Q: What does r2SCAN+rVV10 give for a Si atom (bonded to 2 H and 2 I) of intact adsorbed SiH2I2 on β-Si3N4 (0001) surface without adsorbates (adsorbed at a surface density of 0.67 × 10¹⁴ per cm²) (remark: the surface is metastable, as it has a lower form; at best metastable, as a reacted form is lower)?
A: The minimum Si–H bond length is 1.47 angstrom, the longest Si–H bond length is 1.48 angstrom, the minimum Si–I bond length is 2.49 angstrom, the longest Si–I bond length is 2.51 angstrom and the z − z(top heavy atom of the adsorbate-free surface) is 2.9 angstrom.

Q: What does r2SCAN+rVV10 give for a Si atom (in C4H12NSi; bonded to 2 H and N, and to O of the surface) of the adsorbed product of the step O-H* + SiH2(NEt2)2 → O-SiH2(NEt2)* + HNEt2 on hydroxylated (111)-oriented slab of bixbyite In2O3 with 3.4 bridged OH groups per nm² (adsorbed at a surface density of 0.56 × 10¹⁴ per cm²) (remark: the product may have lower forms)?
A: The minimum Si–H bond length is 1.49 angstrom, the longest Si–H bond length is 1.50 angstrom, the silicon–nitrogen bond length is 1.79 angstrom, the interatomic distance of the Si-O bond (adsorbate to substrate) is 1.59 angstrom and the z − z(top heavy atom of the adsorbate-free surface) is 1.4 angstrom.